α-cristobalite SiO2(101) with 4.9 single silanols per nm², band of the symmetric Si-C stretch of CH3 bonded to Si (mixed with the symmetric Si-O stretch of O bonded to two Si; one mode per cell) at the reacting site before the step O-SiMe3* + InMe3 → O-InMe2* + SiMe4 (earlier: SiMe3(NMe2) binds at O-H and loses NMe2 as HNMe2), 1.6 nm² cell by rev-vdW-DF2 (remark: not checked against measurements; less sure, as it couples to atoms that were held) -> surface-normal component of the infrared intensity per cell 4.5 km/mol
second transition state in the aqueous cleavage of the Si-Si bond of SiF3-SiH3 (a cluster model of silicon) by HF2⁻ with NH4⁺, 3 further explicit waters, etchant at 1 mol/L, its parts already together, associative path; at this point: Si-F forms and H transfer by ωB97M-V/SMD//B3LYP-D4 -> Wiberg index of the scissile Si–Si bond to the leaving group 0.88, IAO atomic charge at the Si centre 1.67 e, IAO charge on the leaving Si 0.27 e, Wiberg bond index of the forming Si–F bond 0.15
bare aluminum (111) substrate, band of the rock of CH3 bonded to Si (the highest in wavenumber of 3 such; 3 modes per cell) at the reacting site before the step SiMe3* → SiMe2* + Me* (earlier: SiMe3(NMe2) dissociates at its bond to NMe2), 1.1 nm² per periodic cell by rev-vdW-DF2 (remark: such values missed their lab check in r2SCAN+rVV10) -> harmonic vibrational frequency (intensity-weighted average) 816 1/cm
bare Mo(110), band of the rock of CH3 bonded to Mo and Si (mixed with the rock of CH3 bonded to Si; the highest in wavenumber of 3 such; one mode per cell) at the reacting site after the step SiHMe3 → SiMe3* + H*, 1.1 nm² cell by r²SCAN+rVV10 (remark: the product may have lower forms) -> relative weight of the specified vibration in the band 59 %
the aqueous cleavage of the Ge-Si bond of GeH2(OH)-SiH3 (a cluster model of SiGe) by OH⁻ with N(CH3)4⁺, 3 further explicit waters, etchant at 1 mol/L, its parts already together, associative path by ωB97M-V/SMD//B3LYP-D4 (remark: this method missed its lab check; ωB97M-V's barriers for Ge and SiGe are far above those from measured etch rates) -> gas-phase electronic contribution to the activation free energy at 25 °C -56.3 kJ mol⁻¹, continuum solvation contribution to ΔG‡ at 25 °C 74.7 kJ mol⁻¹, ΔZPE‡ at 25 °C 10.8 kJ mol⁻¹, thermal enthalpy contribution to ΔG‡ at 25 °C -0.5 kJ mol⁻¹, -TΔS term in the Gibbs free energy barrier at 25 °C 54.2 kJ mol⁻¹
intermediate in the aqueous cleavage of the Si-O bond of Si(OSiH3)2F-OSiH3 (a cluster model of SiO2) by acetic acid, 3 further explicit waters, etchant at 1 mol/L, associative path; at this point: adduct by ωB97M-V/SMD//B3LYP-D4 -> Wiberg bond index of the Si–O bond to the leaving group 0.69, IAO atomic charge at the Si centre 1.90 e, IAO charge on the leaving O -1.00 e
H_i near SiO2/4H-SiC on the polar (0001) and (0001̄) faces (model 3), 0.1 Å into the amorphous SiO2 from interface 2, the C face, (000-1), of 4H-SiC against SiO2, bonded to 1 C at charge +1, bonded to 1 Si at charge -1 by TASK (remark: one site in one model; its depth differs with its charge; the same calculation in HSE06 missed its lab check) -> +1/-1 trap level above the valence band edge of 4H-SiC 1.97 eV
fluorite CaF2, Na_Ca defect, μ_tot(q = 0) = 1 μB, μ_tot(q = -1) = 0 μB by HSE06 hybrid DFT (remark: from an extrapolated curve; such barriers missed their lab check, and real ones can be far lower) -> ΔE_b for e⁻ capture (Marcus), initial charge state 0 2.42 eV, Marcus barrier for hole capture in charge state -1 0.25 eV
In-Ga-Zn oxide (amorphous, 1:4:1 metal atomic ratio), In atom (bonded to 5 O; 3.99 Å from the defect) at an O vacancy (charge +2; the missing O was bonded to 3 Ga; nearest metals Ga at 2.4 Å, Ga at 2.8 Å, Ga at 2.9 Å, Ga at 3.2 Å and Ga at 3.3 Å) by HSE06 on r²SCAN geometries (remark: such values missed their lab check, which had only other elements; a learned potential made the glass; includes a lasting rearrangement of the glass) -> ¹¹⁵In nuclear quadrupole coupling constant (C_Q) 112 MHz
diamond-cubic Ge (space group Fd-3m), N on Ge's site next to Sn on Ge's site, net spin 0 μB at charge +1 and 1 μB at charge 0 by HSE06 hybrid DFT (remark: from an extrapolated curve; such barriers missed their lab check, and real ones can be far lower) -> ΔE_b for electron capture, q = +1 (classical, from potential energy curves along the configuration coordinate) 1.78 eV
amorphous oxide of Ga and Zn in the atomic ratio 5:1, Ga atom (bonded to 4 O; 2.70 Å from the defect) at interstitial H (charge -1; as H on metal; nearest metals Zn at 1.6 Å, Ga at 1.8 Å, Ga at 2.7 Å, Ga at 2.8 Å and Ga at 2.8 Å) by LAK on r²SCAN geometries (remark: such values missed their lab check; a learned potential made the glass; usually not the lowest form at this charge) -> ⁷¹Ga quadrupole coupling C_Q (eQV_zz/h) 8.4 MHz
zircon-type ZrSiO4, La_Zr-N_O, charge +1, spin 1/2, about C1 symmetry, nucleus: Zr with 7 O at 2.04 to 2.50 Å and 1 N at 2.26 Å, 2.26 Å from the atom with the most spin by HSE06 hybrid DFT (remark: a lower, rearranged state exists; the isotropic part is numerically unsure by about 3 MHz; the isotropic part lacks core polarization) -> a_iso(⁹¹Zr) 9.48 MHz
cubic InP (space group F-43m), Be_In-O_P, charge +2, Cs symmetry, local vibrational mode: the 6th highest of 8 found about its light atoms by r2SCAN meta-GGA -> fraction of the mode's kinetic energy on a P atom 1.60 Å from the defect's O atom 0.35, higher of the kinetic energy distribution (KED) fractions for the 2 phosphorus atoms 2.16 Å from the defect's beryllium 0.14, fraction of the mode's kinetic energy on a P atom 2.16 Å from the defect's Be atom (smaller fraction of 2 such atoms) 0.13, fraction of the mode's kinetic energy localized on the defect's Be atom 0.13, fraction of the mode's kinetic energy localized on the defect's O atom 0.07
bare Rh(111) slab, C atom (bonded to 3 H and Pt, and to Rh of the surface) of intact adsorbed Pt(MeCp)Me3, at a coverage of 1.01/nm² by PBEsol ΔSCF on r²SCAN+rVV10 geometries (remark: its lab check passed, but had no case like this; partly dissociated, with a bond stretched by over 18%) -> C 1s core-level binding energy (CLBE, Fermi-level reference, aligned to one measured peak) 283.46 eV
HfZrO4 (space group P-1), Si on O's site, an ordered alloy, on the 2i site with 1 Hf + 2 Zr + 1 O neighbours at a mean 2.20 Å by r2SCAN meta-GGA -> off-centre displacement of the Si atom at charge +6 1.61 Å
Ti(CH3)Cl3 + SiH2Cl2 → Ti(SiHCl2)(CH3)Cl2 + HCl (silylation, gas phase) by transition-state theory with Eckart tunneling on PW6B95-D3(BJ)//ωB97X-D3(BJ) (remark: not checked against measurements) -> base-10 logarithm of the limiting high-pressure rate constant k_∞ in cm³ molecule⁻¹ s⁻¹ at 100 °C -40.5, base-10 logarithm of the limiting high-pressure rate constant k_∞ in cm³ molecule⁻¹ s⁻¹ at 200 °C -35.2, base-10 logarithm of the limiting high-pressure rate constant k_∞ in cm³ molecule⁻¹ s⁻¹ at 300 °C -31.6, base-10 logarithm of the limiting high-pressure rate constant k_∞ in cm³ molecule⁻¹ s⁻¹ at 400 °C -29.1